Simulation summary

InZn2AuSb8 [P21], temperature: 300
functional: Boltzmann equation in r2SCAN
lattice thermal conductivity (κ_xx + κ_yy + κ_zz)/3 at 300 K (r2SCAN, BTE): 2.58 W/m-K
r2SCAN BTE phonon thermal conductivity κ_ph in the direction of poorest heat conduction at 300 K: 2.40 W/m-K
ratio of κ_L in the most conductive direction to that in the least conductive at 300 K (Boltzmann transport, r²SCAN): 1.17
⟨Γ/ω⟩ (phonon BTE, r2SCAN, 300 K): 1.49 %
wave-like tunneling fraction of the lattice thermal conductivity at 300 K from the Boltzmann transport equation with r2SCAN: 2.88 %